Simulation summary

| Crystal | Functional | Result |
|---|---|---|
| tetragonal CuAlS2(101)/tetragonal Zr3GeO8(103) interface | r2SCAN+rVV10 | work of separation 1.27 J/m²; minimum atom–atom distance between film and substrate 1.74 Å; interface dipole (ID) 0.06 eV |
| cubic GaP(110)/cubic Co3O4(110) interface | r2SCAN+rVV10 | work of separation 1.85 J/m²; minimum atom–atom distance between film and substrate 1.93 Å; interface dipole (ID) -0.36 eV |
| hexagonal GaN(0001)A/rhombohedral YOF(0001) interface | r2SCAN+rVV10 | work of separation 1.46 J/m²; minimum atom–atom distance between film and substrate 1.85 Å; interface dipole (ID) 0.27 eV |
| hexagonal Mg(10-11)/orthorhombic ZrSi2(021) interface | r2SCAN+rVV10 | work of separation 1.91 J/m²; minimum atom–atom distance between film and substrate 2.59 Å; V_CPD -1.03 eV |